Mn<sub>2</sub>Ni<sub>3</sub>Ge (space group P4/nmm) by r²SCAN -> strain ε of the best symmetry-retaining coincidence lattice with Si(001) 1.9 %, smallest commensurate supercell area on Si(001) with at most 2% strain 15 Å², misfit strain for the best simple symmetry-preserving match to Si(001) 1.9 %, epitaxial strain on Si(001) (best simple match) 1.9 %
MnCo (space group Pm-3m) by r²SCAN -> strain ε of the best symmetry-retaining coincidence lattice with Si(001) 4.2 %, smallest commensurate supercell area on Si(001) with at most 2% strain 74 Å², misfit strain for the best simple symmetry-preserving match to Si(001) 4.2 %, epitaxial strain on Si(001) (best simple match) 4.2 %
AlOF (space group I4/mmm) by r²SCAN -> strain ε of the best symmetry-retaining coincidence lattice with Si(001) 5.1 %, smallest commensurate supercell area on Si(001) with at most 2% strain 133 Å², misfit strain for the best simple symmetry-preserving match to Si(001) 5.1 %, epitaxial strain on Si(001) (best simple match) 5.1 %
Ba<sub>2</sub>AlF<sub>7</sub> (space group P4/nmm) by r²SCAN -> strain ε of the best symmetry-retaining coincidence lattice with Si(001) 0.1 %, smallest commensurate supercell area on Si(001) with at most 2% strain 30 Å², misfit strain for the best simple symmetry-preserving match to Si(001) 0.1 %, epitaxial strain on Si(001) (best simple match) 0.1 %
HoSF (space group P4/nmm) by r²SCAN -> strain ε of the best symmetry-retaining coincidence lattice with Si(001) 2.7 %, smallest commensurate supercell area on Si(001) with at most 2% strain 237 Å², epitaxial strain on Si(001) (best simple match) 2.7 %